Simulation summary

## trigonal PbInScI6 (P312)
PET-OMat-S (machine-learned potential) results
bulk modulus B_0: 11 GPa